HSE06 run on SiO2 on Si0.75Ge0.25(001) strained to Si, Si dangling bond (backed by two Si and one Ge, a model of the Pb1 centre) near the interface, 1.0 Å into the Si0.75Ge0.25 from interface 1, total charge 0, reaction: Si-H + NH3 → Si-NH2 + H2 (remark: one path at one site in one model; the bonds that change differ from those named; an end point may not be fully relaxed; not checked against measurements) finished: relative energy of the transition structure (zero: neutral passivated defect alone + gaseous NH3) = 1.91 eV, energy of the final state with respect to the neutral passivated site alone and a free NH3 molecule = 0.21 eV
HSE06 on r2SCAN geometries run on amorphous InGaZnO_x (In/Ga/Zn molar ratio 4/1/1), O atom (bonded to 3 In and 1 Zn; 2.53 Å from the defect) at an O vacancy (charge +2; the missing O was bonded to 4 In; nearest metals In at 2.2 Å, In at 2.5 Å, In at 2.5 Å, In at 2.6 Å and In at 3.1 Å) (remark: such values missed their lab check; a learned potential made the glass) finished: ¹⁷O quadrupolar coupling constant C_Q = -3.81 MHz
transition-state theory on HSE06-D3(BJ)//r2SCAN+rVV10 run on amorphous-phase Al2O3, θ(F) = 7.2 nm⁻², ligand transfer F* + HI → I* + HF, which hands I to a top Al atom (originally bonded to 2 O and 2 F), 1.11 nm² cell (remark: r2SCAN+rVV10 missed its lab check on barriers; a lower path may exist; one patch of a glass that a learned potential made; the barrier may be largely the molecule's release from another site; the surface is metastable, as it has a lower form) finished: log10 of the gas-surface reaction rate per open site in s⁻¹ at 1 Torr and 150 °C, gas phase as the initial state = -0.6, log10 of the gas-surface reaction rate per open site in s⁻¹ at 1 Torr and 250 °C, gas phase as the initial state = 0.0, log10 of the gas-surface reaction rate per open site in s⁻¹ at 1 Torr and 350 °C, gas phase as the initial state = 0.4, log10 k (k in s⁻¹) at 150 °C, starting from the adsorbed state = 2.2, log10 k (k in s⁻¹) at 250 °C, starting from the adsorbed state = 4.1, log10 k (k in s⁻¹) at 350 °C, starting from the adsorbed state = 5.4
PBEsol with a finer k-mesh on r2SCAN+rVV10 geometries run on a shorted capacitor of wurtzite Al0.67Sc0.33N (0001) between Pt(111) electrodes, 8 cation planes thick, ordered alloy with zigzag chains of the rarer cation, fcc Pt strained to fit the film, abrupt single-domain model, polarized from bottom to top, with one added H atom in the layer of cation plane 4 from the bottom, one per 55 Å², neutral cell (remark: not checked against measurements) finished: uncorrected formation energy of the extra H referenced to H2 at 0 K = 0.44 eV
r²SCAN run on polar Pca2₁ phase of Hf0.5Zr0.5O2 with 6.25 cat.% Li and compensating vacancies on 4.69% of O sites, stress-free, one quasi-random Hf15Zr15Li2O61 cell, uniform polarization reversal through the tetragonal structure (remark: the same calculation in r2SCAN+rVV10 missed its lab check; the polar phase is strongly distorted; real films switch at far lower fields) finished: intrinsic coercive field from the maximum slope of the switching path, forward = 5.3 MV/cm, backward intrinsic coercive field (maximum-slope estimate from the switching path) = 2.7 MV/cm
r²SCAN run on amorphous InGaZnO_x (In/Ga/Zn molar ratio 3/2/1), Ga atom (bonded to 4 O; 2.65 Å from the defect) at an O vacancy holding one H (charge -1; as H on metal; the missing O was bonded to 1 In, 2 Ga and 1 Zn; nearest metals Ga at 1.8 Å, Ga at 2.2 Å, In at 2.5 Å, Ga at 3.0 Å and Zn at 3.2 Å) (remark: not checked against measurements; a learned potential made the glass; it may ionize in a larger cell; metals trap two of the electrons, and in HSE06 such forms are almost never as stable as charge +1; includes a lasting rearrangement of the glass; without the cell's charged background, about 0.2 eV higher per unit of positive charge; with the core hole its sign may differ) finished: initial-state Ga 1s core-level binding energy shift relative to the Ga average in the defect-free film = -0.11 eV, defect-induced initial-state shift in the Ga 1s binding energy of the same atom = 0.09 eV
HSE06 on r2SCAN geometries run on SiGe (space group F-43m) doped with O to 1.5×10²¹ cm⁻³ (6.25% substitution of Si), ordered alloy, periodic array of neutral dopants, at the undoped r2SCAN lattice, site symmetry mm2, no spin-orbit coupling (remark: not checked against measurements) finished: computed undoped host band gap = 1.091 eV
harmonic transition-state theory on r2SCAN+rVV10//rev-vdW-DF2 run on ZnF_ads + H_ads → Zn_ads + HF_ads on the (111) surface of platinum (remark: the same calculation in rev-vdW-DF2 missed its lab check on barriers; the path's real top is probably higher; only an estimate, as no saddle converged) finished: log10 of the forward rate constant in s⁻¹ at 200 °C, per site at unit coverages = 3.9, log10 of the forward rate constant in s⁻¹ at 300 °C, per site at unit coverages = 5.8, log10 of the forward rate constant in s⁻¹ at 400 °C, per site at unit coverages = 7.0, log10 of the reverse rate constant in s⁻¹ at 300 °C, per site at unit coverages = 12.9